Computed values

crystal & symmetry & functional & result \\
\hline
CoPd2Al3 & P4/mmm & WC & average DOS within approximately ±0.4 eV of the Fermi level 0.421 states/eV per atom; spin polarization near the Fermi level 4.47 %; largest local spin magnetic moment μ_spin 0.463 μ_B \\
Cs4Au2PSb & Amm2 & DFT-r2SCAN & wavenumber of the lowest-lying optical phonon at the Brillouin zone centre (negative if imaginary) 26.91 1/cm; ⟨ε∞⟩ 6.271; zero-frequency electronic refractive index (directional average) 2.504 \\